First-principles data

hydroxylated (001) surface of monoclinic HfO$_{2}$ with 7.6 bridging OH groups per nm², surface O atom (bonded to 2 Hf; 0.7 Å below the adsorbate-free surface's top heavy atom) beside the adsorbed product of the step O-H* + (O)2Hf(NEtMe)2* → (O)3Hf(NEtMe)* + HNEtMe (earlier: Hf(NEtMe)4 binds at O-H and loses NEtMe as HNEtMe, then the grafted group loses NEtMe as HNEtMe to another O-H), at a coverage of 0.95/nm²
functional: HSE06 ΔSCF on r2SCAN+rVV10 geometries
remark: its lab check passed, but had no case like this; the product may have lower forms
O 1s binding energy (referenced to the vacuum level of the adsorbate-free surface, calibrated to one measured line): 534.61 eV
O 1s CLS relative to the substrate component: -0.70 eV

amorphous SiO2 with 4.1 OH per nm², surface O atom (bonded to Si, and to Si of the adsorbate; 0.3 Å below the adsorbate-free surface's top heavy atom; one of 2 alike) beside the adsorbed product of the step O-H* + O-SiF3* → (O)2SiF2* + HF (earlier: SiF4 binds at O-H and loses F as HF), coverage 0.69 per nm²
functional: HSE06 ΔSCF on r2SCAN+rVV10 geometries
remark: its lab check passed, but had no case like this; one small patch, and a learned potential made the glass; the surface is metastable, as it has a lower form; the product may have lower forms
O 1s binding energy (referenced to the vacuum level of the adsorbate-free surface, calibrated to one measured line): 538.88 eV
O 1s CLS relative to the substrate component: 0.71 eV

amorphous Al$_{2}$O$_{3}$ bearing 7.2 OH groups per square nanometer, O atom (bonded to H and P; donating an H bond to O) of intact adsorbed BuPO3H2, at a coverage of 0.45/nm²
functional: PBEsol ΔSCF on r2SCAN+rVV10 geometries
remark: its lab check passed, but had no case like this; one small patch, and a learned potential made the glass; the surface is metastable, as it has a lower form
O 1s binding energy (referenced to the vacuum level of the adsorbate-free surface, calibrated to one measured line): 537.95 eV
O 1s CLS relative to the substrate component: 1.91 eV